Calculated properties

| formula | case | method | remark | maximum uphill energy along the full pathway through desorption, from any state to any later one [eV] |
|---|---|---|---|---|
| otherwise H-covered InN(0001) | reaction SiH3* + H* → SiH4(g) (recombinative desorption) at two neighbouring top atoms (In-SiH3 and In-H), H on three top atoms in four, 1.30 nm² cell | r²SCAN+rVV10 | this method missed its lab check on barriers | 1.15 |